Calculated properties

Crystal, Symmetry, System, Functional, Result
RhPt, P4/nmm, "(101) surface, 10.2 Å film", r²SCAN, mean nearest-neighbour distance 2.636 Å; separation of the film's two opposite outermost atomic planes 9.405 Å; shortest nearest-neighbor distance 2.590 Å
(100) In2GaTe3 surface, "C2/m, #12", 19.2-Å-thick slab, r²SCAN, mean nearest-neighbour distance 2.950 Å; separation of the film's two opposite outermost atomic planes 18.07 Å; shortest nearest-neighbor distance 2.666 Å
Ir2NiGe4, -, "(001)-oriented film, approximately 11 Å thick, indexed in the ordered unit cell, with Pt on the outermost Ir sites", GGA-PBEsol, mean nearest-neighbour distance 2.378 Å; thickness between the outermost atoms 8.665 Å; distance from a substituted site to the nearest host atom in the film 2.457 Å
W3Mo2Ni, Amm2, "(010) surface, 9.7 Å film", r²SCAN, mean nearest-neighbour distance 2.536 Å; separation of the film's two opposite outermost atomic planes 7.954 Å; shortest nearest-neighbor distance 2.406 Å
(100) Hf2WGa2 surface, "P4/mbm, #127", 3.4-Å-thick slab, r²SCAN, mean nearest-neighbour distance 2.720 Å; separation of the film's two opposite outermost atomic planes 2.216 Å; shortest nearest-neighbor distance 2.706 Å
(10-10) Ir5Pd surface, "P-3m1, #164", 4.7-Å-thick slab, r²SCAN, mean nearest-neighbour distance 2.580 Å; separation of the film's two opposite outermost atomic planes 3.351 Å; shortest nearest-neighbor distance 2.548 Å
(010) In3BiSe surface, "P2_1/m, #11", 8.9-Å-thick slab, GGA-PBEsol, mean nearest-neighbour distance 2.826 Å; separation of the film's two opposite outermost atomic planes 8.236 Å; shortest nearest-neighbor distance 2.695 Å
phi-AgIn2, I4/mcm, "(100) surface, 10.2 Å film", r²SCAN, mean nearest-neighbour distance 2.849 Å; separation of the film's two opposite outermost atomic planes 8.417 Å; shortest nearest-neighbor distance 2.829 Å
Ti3GaAl2, C2/m, "(100) surface, 4.2 Å film", r²SCAN, mean nearest-neighbour distance 2.761 Å; separation of the film's two opposite outermost atomic planes 2.925 Å; shortest nearest-neighbor distance 2.745 Å
(10-10) La3Rh2AgIn3 surface, "P-62m, #189", 6.5-Å-thick slab, r²SCAN, mean nearest-neighbour distance 2.819 Å; separation of the film's two opposite outermost atomic planes 5.359 Å; shortest nearest-neighbor distance 2.732 Å
(101) MgZrN2 surface, "I4_1/amd, #141", 4.0-Å-thick slab, r²SCAN, mean nearest-neighbour distance 2.086 Å; separation of the film's two opposite outermost atomic planes 2.954 Å; shortest nearest-neighbor distance 2.066 Å
(11-20) Pt2PdGe4 surface, "R-3m, #166", 9.9-Å-thick slab, r²SCAN, mean nearest-neighbour distance 2.486 Å; separation of the film's two opposite outermost atomic planes 8.368 Å; shortest nearest-neighbor distance 2.410 Å
(100) Mg8In3 surface, "C2/m, #12", 9.6-Å-thick slab, r²SCAN, mean nearest-neighbour distance 3.049 Å; separation of the film's two opposite outermost atomic planes 8.569 Å; shortest nearest-neighbor distance 2.999 Å
SmVO4, -, "(101) film, about 9 Å thick, with S for the outermost O", GGA-PBEsol, mean nearest-neighbour distance 1.843 Å; thickness between the outermost atoms 9.509 Å; distance from a substituted site to the nearest host atom in the film 2.205 Å
(010) ordered Mg0.2Hg0.8Se0.2Te0.8 surface, "Imm2, #44", 6.8-Å-thick slab, r²SCAN, mean nearest-neighbour distance 2.730 Å; separation of the film's two opposite outermost atomic planes 5.108 Å; shortest nearest-neighbor distance 2.528 Å
SrCaTe4, P4/nbm, "(100) surface, 10.3 Å film", HSE, mean nearest-neighbour distance 2.952 Å; separation of the film's two opposite outermost atomic planes 9.116 Å; shortest nearest-neighbor distance 2.757 Å
ZrPd4Zn5, P4/mmm, "(110) surface, 8.7 Å film", r²SCAN, mean nearest-neighbour distance 2.607 Å; separation of the film's two opposite outermost atomic planes 6.687 Å; shortest nearest-neighbor distance 2.536 Å
TaNi2S3, "P2_1/m, #11", "ultrathin sheet, 1 ML", r2SCAN+D3(BJ), mean nearest-neighbour distance 2.255 Å; thickness between the outermost atoms 3.224 Å; unit-cell edge length a 3.430 Å; unit-cell edge length b 10.24 Å
(101) Ti5Te4 surface, "I4/m, #87", 6.9-Å-thick slab, r²SCAN, mean nearest-neighbour distance 2.667 Å; separation of the film's two opposite outermost atomic planes 5.566 Å; shortest nearest-neighbor distance 2.627 Å
(010) Ti3Cu2Al4 surface, "C2/m, #12", 6.4-Å-thick slab, r²SCAN, mean nearest-neighbour distance 2.537 Å; separation of the film's two opposite outermost atomic planes 4.558 Å; shortest nearest-neighbor distance 2.373 Å
(100) Sn2HgS3 surface, "I4/mmm, #139", 8.1-Å-thick slab, r²SCAN, mean nearest-neighbour distance 2.586 Å; separation of the film's two opposite outermost atomic planes 7.378 Å; shortest nearest-neighbor distance 2.402 Å
(101) CaLaCo4Ge4 surface, "P4/mmm, #123", 3.7-Å-thick slab, r²SCAN, mean nearest-neighbour distance 2.276 Å; separation of the film's two opposite outermost atomic planes 3.842 Å; shortest nearest-neighbor distance 2.196 Å
(010) Pd4Au3Sn2 surface, "C2/m, #12", 8.3-Å-thick slab, r²SCAN, mean nearest-neighbour distance 2.739 Å; separation of the film's two opposite outermost atomic planes 6.341 Å; shortest nearest-neighbor distance 2.678 Å
(110) MnIr2Al3 surface, "P4/mmm, #123", 8.3-Å-thick slab, r²SCAN, mean nearest-neighbour distance 2.549 Å; separation of the film's two opposite outermost atomic planes 6.723 Å; shortest nearest-neighbor distance 2.482 Å
CaY2Ru, -, "(110)-oriented film, approximately 10 Å thick, indexed in the ordered unit cell, with Mg on the outermost Ca sites", GGA-PBEsol, mean nearest-neighbour distance 2.887 Å; thickness between the outermost atoms 7.251 Å; distance from a substituted site to the nearest host atom in the film 3.227 Å
Ca2Ti2SnO8, C2/m, "(110) surface, 10.5 Å film", HSE, mean nearest-neighbour distance 1.943 Å; separation of the film's two opposite outermost atomic planes 9.340 Å; shortest nearest-neighbor distance 1.698 Å
LaSb2, P21/c, "(010) surface, 7.3 Å film", GGA-PBEsol, mean nearest-neighbour distance 2.950 Å; separation of the film's two opposite outermost atomic planes 5.248 Å; shortest nearest-neighbor distance 2.805 Å
MgScPtAu, F-43m, "(110) surface, 6.9 Å film", r²SCAN, mean nearest-neighbour distance 2.744 Å; separation of the film's two opposite outermost atomic planes 4.840 Å; shortest nearest-neighbor distance 2.655 Å
GaAlNP, P3m1, "(11-20) surface, 7.0 Å film", GGA-PBEsol, mean nearest-neighbour distance 1.973 Å; separation of the film's two opposite outermost atomic planes 6.345 Å; shortest nearest-neighbor distance 1.802 Å
(101) Ti5GaSb2 surface, "I4/mcm, #140", 9.2-Å-thick slab, r²SCAN, mean nearest-neighbour distance 2.697 Å; separation of the film's two opposite outermost atomic planes 7.940 Å; shortest nearest-neighbor distance 2.598 Å
(110) Li2CaI4 surface, "C2/m, #12", 13.0-Å-thick slab, HSE, mean nearest-neighbour distance 2.767 Å; separation of the film's two opposite outermost atomic planes 12.54 Å; shortest nearest-neighbor distance 2.622 Å
(100) TiNi3Al4 surface, "I4/mmm, #139", 7.7-Å-thick slab, r²SCAN, mean nearest-neighbour distance 2.449 Å; separation of the film's two opposite outermost atomic planes 6.128 Å; shortest nearest-neighbor distance 2.346 Å